First-principles data

## CdSb4Se7 [P-3m1, No. 164]
r²SCAN+rVV10 results
density: 6.03 g/cm³
energy above competing phases: 20 meV/atom
cohesive energy: 2.96 eV/atom

## Nb6InAl [Pm-3, No. 200]
r²SCAN results
density: 8.04 g/cm³
energy above competing phases: 36 meV/atom
cohesive energy: 5.69 eV/atom
states at Fermi level: 1.38 per eV per atom

## TmOBr [P4/nmm, No. 129]
HSE06+D3 results
density: 7.85 g/cm³
energy above competing phases: -90 meV/atom

## Y2AgGa [Fm-3m, No. 225]
r²SCAN results
density: 6.29 g/cm³
energy above competing phases: 22 meV/atom
cohesive energy: 4.01 eV/atom
states at Fermi level: 0.57 per eV per atom

## ZrCuZn5 [P4/mmm, No. 123]
r²SCAN results
density: 7.24 g/cm³
energy above competing phases: 40 meV/atom
cohesive energy: 2.62 eV/atom
states at Fermi level: 0.41 per eV per atom

## BaCu2GeTe4 [Ama2]
r²SCAN+rVV10 results
density: 5.81 g/cm³
energy above competing phases: 61 meV/atom
cohesive energy: 3.63 eV/atom

## V20RuSi4C7 [Cmm2, No. 35]
r²SCAN results
density: 6.16 g/cm³
energy above competing phases: 148 meV/atom
cohesive energy: 5.84 eV/atom
states at Fermi level: 0.50 per eV per atom

## Sc3AlC4 [Immm, No. 71]
PBEsol results
density: 3.85 g/cm³
energy above competing phases: -42 meV/atom
states at Fermi level: 0.23 per eV per atom

## Sr3Bi2Te2S4 [R-3m]
vdW-DF-cx results
density: 5.57 g/cm³
energy above competing phases: 13 meV/atom

## Hf2Pd2Au [Cmcm]
r²SCAN results
density: 14.30 g/cm³
energy above competing phases: 33 meV/atom
cohesive energy: 5.62 eV/atom
states at Fermi level: 0.51 per eV per atom

## ScSbS3 [Pnma, No. 62]
r²SCAN results
density: 3.69 g/cm³
energy above competing phases: 0 meV/atom
cohesive energy: 4.32 eV/atom

## Sc3PbO [Pm-3m, No. 221]
r²SCAN+rVV10 results
density: 6.76 g/cm³
energy above competing phases: 99 meV/atom
cohesive energy: 5.25 eV/atom
states at Fermi level: 1.00 per eV per atom

## Sb3AsTe3 [R-3m]
r²SCAN results
density: 6.16 g/cm³
energy above competing phases: 28 meV/atom
cohesive energy: 2.53 eV/atom
states at Fermi level: 0.05 per eV per atom

## InGaSiTeSe [P3m1]
r²SCAN results
density: 4.83 g/cm³
energy above competing phases: 38 meV/atom
cohesive energy: 3.37 eV/atom

## LaAgSi2 [Cmcm, No. 63]
r²SCAN results
density: 6.03 g/cm³
cohesive energy: 4.51 eV/atom
states at Fermi level: 0.231 per eV per atom

## Ba2Sb2O7 [Imma, No. 74]
r²SCAN results
density: 6.42 g/cm³
energy above competing phases: 19 meV/atom
cohesive energy: 4.88 eV/atom